Relaxed structures from a DFT study of these cases:
- solid Al(C14H23N2O2)(Me)2 (C14H23N2O2 has SMILES CC(C1=NC(C(C)C)CO1)=C1[N-]C(C(C)C)CO1); molecular crystal
- gaseous Al(C14H23N2O2)(Me)2 (C14H23N2O2 has SMILES CC(C1=NC(C(C)C)CO1)=C1[N-]C(C(C)C)CO1)

They can include metastable forms, forms that only their symmetry keeps from distorting, and reference structures, such as a clean host or a free molecule. Many lattices were held, and may come from another functional.

The crystal (AlC16H29N2O2), relaxed in rev-vdW-DF2 with the lattice free:
{"group": "P2_12_12_1", "cell": {"a": 12.407, "b": 16.689, "c": 17.261}, "sites": [["Al", "4a", 0.0123, 0.3122, 0.3217], ["Al", "4a", 0.0134, 0.3178, 0.8216], ["C", "4a", 0.0138, 0.507, 0.5313], ["C", "4a", 0.015, 0.4479, 0.4653], ["C", "4a", 0.0217, 0.9686, 0.1086], ["C", "4a", 0.0233, 0.4588, 0.9602], ["C", "4a", 0.0276, 0.519, 0.0251], ["C", "4a", 0.0548, 0.3701, 0.4772], ["C", "4a", 0.0642, 0.906, 0.545], ["C", "4a", 0.0689, 0.8309, 0.7755], ["C", "4a", 0.0715, 0.0551, 0.2041], ["C", "4a", 0.0815, 0.7273, 0.461], ["C", "4a", 0.082, 0.9689, 0.2342], ["C", "4a", 0.0935, 0.2152, 0.8329], ["C", "4a", 0.1043, 0.548, 0.7381], ["C", "4a", 0.1052, 0.4529, 0.9047], ["C", "4a", 0.1091, 0.7362, 0.1929], ["C", "4a", 0.1166, 0.2412, 0.4647], ["C", "4a", 0.1182, 0.2668, 0.5503], ["C", "4a", 0.1251, 0.2968, 0.2414], ["C", "4a", 0.1513, 0.7197, 0.5339], ["C", "4a", 0.1683, 0.4716, 0.7208], ["C", "4a", 0.1783, 0.8016, 0.5706], ["C", "4a", 0.1958, 0.7033, 0.937], ["C", "4a", 0.1991, 0.9414, 0.2489], ["C", "4a", 0.2031, 0.4272, 0.7952], ["C", "4a", 0.2206, 0.8501, 0.9666], ["C", "4a", 0.2276, 0.0467, 0.6784], ["C", "4a", 0.229, 0.2246, 0.4299], ["C", "4a", 0.2306, 0.5221, 0.3519], ["C", "4a", 0.2324, 0.8616, 0.5153], ["C", "4a", 0.2332, 0.5117, 0.17], ["C", "4a", 0.2437, 0.9835, 0.3208], ["C", "4a", 0.245, 0.3272, 0.0181], ["H", "4a", 0.0011, 0.0869, 0.2282], ["H", "4a", 0.0071, 0.7615, 0.4724], ["H", "4a", 0.0143, 0.9783, 0.9149], ["H", "4a", 0.0213, 0.8182, 0.828], ["H", "4a", 0.0311, 0.5347, 0.7721], ["H", "4a", 0.0328, 0.4898, 0.0824], ["H", "4a", 0.0363, 0.9615, 0.2887], ["H", "4a", 0.0403, 0.0575, 0.9814], ["H", "4a", 0.0455, 0.0567, 0.4741], ["H", "4a", 0.0564, 0.2363, 0.5853], ["H", "4a", 0.0576, 0.6677, 0.4395], ["H", "4a", 0.0668, 0.1869, 0.4573], ["H", "4a", 0.0671, 0.1693, 0.7909], ["H", "4a", 0.0788, 0.577, 0.6838], ["H", "4a", 0.0857, 0.1882, 0.8911], ["H", "4a", 0.0907, 0.678, 0.165], ["H", "4a", 0.0945, 0.5319, 0.5434], ["H", "4a", 0.0947, 0.3179, 0.1846], ["H", "4a", 0.0981, 0.5582, 0.0187], ["H", "4a", 0.1002, 0.8925, 0.7817], ["H", "4a", 0.1044, 0.6865, 0.5781], ["H", "4a", 0.1152, 0.43, 0.6888], ["H", "4a", 0.1211, 0.714, 0.9041], ["H", "4a", 0.1226, 0.7235, 0.2551], ["H", "4a", 0.1256, 0.7577, 0.4137], ["H", "4a", 0.1391, 0.7901, 0.7765], ["H", "4a", 0.1438, 0.2325, 0.2337], ["H", "4a", 0.1441, 0.0919, 0.2123], ["H", "4a", 0.1462, 0.8664, 0.9356], ["H", "4a", 0.1488, 0.0755, 0.6885], ["H", "4a", 0.1524, 0.5921, 0.7708], ["H", "4a", 0.1668, 0.5571, 0.3809], ["H", "4a", 0.1729, 0.6925, 0.998], ["H", "4a", 0.1738, 0.0373, 0.8335], ["H", "4a", 0.1763, 0.4701, 0.1984], ["H", "4a", 0.1807, 0.2246, 0.8228], ["H", "4a", 0.1868, 0.7568, 0.1689], ["H", "4a", 0.1898, 0.5676, 0.1566], ["H", "4a", 0.1936, 0.9714, 0.3721], ["H", "4a", 0.1944, 0.3314, 0.0705], ["H", "4a", 0.1949, 0.8764, 0.2613], ["H", "4a", 0.1953, 0.4676, 0.3267], ["H", "4a", 0.1967, 0.2991, 0.9717], ["H", "4a", 0.1971, 0.26, 0.5783], ["H", "4a", 0.1986, 0.8391, 0.0276], ["H", "4a", 0.2024, 0.3277, 0.2519], ["H", "4a", 0.2054, 0.102, 0.0442], ["H", "4a", 0.2116, 0.9826, 0.6672], ["H", "4a", 0.216, 0.2123, 0.3676], ["H", "4a", 0.2249, 0.0977, 0.4647], ["H", "4a", 0.2298, 0.7908, 0.6218], ["H", "4a", 0.2325, 0.648, 0.9144], ["H", "4a", 0.2343, 0.1652, 0.9624], ["H", "4a", 0.2367, 0.6113, 0.4992], ["H", "4a", 0.2377, 0.9269, 0.1255], ["H", "4a", 0.243, 0.5158, 0.6146], ["H", "4a", 0.2476, 0.049, 0.3124], ["H", "4a", 0.2484, 0.3731, 0.778], ["N", "4a", 0.0291, 0.9226, 0.1718], ["N", "4a", 0.0618, 0.3096, 0.4269], ["N", "4a", 0.0802, 0.8455, 0.5942], ["N", "4a", 0.11, 0.4041, 0.8435], ["O", "4a", 0.0546, 0.0459, 0.121], ["O", "4a", 0.0928, 0.352, 0.5491], ["O", "4a", 0.1451, 0.9151, 0.4922], ["O", "4a", 0.1922, 0.5026, 0.9108]]}

A free molecule (1 Al, 16 C, 29 H, 2 N and 2 O atoms), relaxed in rev-vdW-DF2:
50
pbc="F F F"
H 2.377 -2.207 -2.652
H 2.868 -0.546 -3.016
H 1.397 -1.214 -3.757
H -3.688 3.89 -2.126
H -4.453 2.348 -1.671
H -3.694 2.537 -3.272
H -0.118 2.621 -1.911
H -1.114 4.056 -2.243
H -1.068 2.724 -3.417
H 0.917 -3.933 2.505
H 0.709 -2.975 1.021
H 2.336 -3.499 1.529
H 1.991 -2.857 4.591
H 2.489 -1.148 4.546
H 3.421 -2.38 3.657
H -2.657 -0.796 -3.102
H -2.316 0.802 -3.847
H 4.009 -0.025 1.157
H 3.908 -1.785 1.502
H -3.092 0.394 -1.104
H 2.11 0.214 2.546
H -2.225 2.624 -0.564
H 0.506 -1.562 3.075
H -1.501 2.716 1.797
H 0.06 2.908 0.967
H -0.009 2.256 2.613
H -2.973 -0.494 1.677
H -1.825 -0.754 2.987
H -1.84 -1.854 1.59
O -0.665 -0.216 -3.128
O 2.967 -1.161 -0.233
C -0.145 -0.218 -1.863
C 1.689 -0.704 -0.385
C 1.159 -0.697 -1.682
N -0.985 0.274 -0.948
N 1.113 -0.341 0.763
C 1.993 -1.192 -2.837
C -3.599 2.796 -2.204
C -1.073 2.961 -2.339
C 1.362 -3.133 1.893
C 2.403 -2.067 3.944
C -2.069 0.132 -3.013
C 3.351 -0.909 1.145
C -2.195 0.776 -1.624
C 2.022 -0.662 1.878
C -2.264 2.319 -1.625
C 1.511 -1.854 2.719
C -0.518 2.241 1.631
C -1.93 -0.795 1.889
Al -0.654 0.389 0.941
